First-principles data

compound, symmetry, theory, formation energy [eV per atom]
BaRh4Ge2Sb, P4/mmm, r²SCAN, -0.65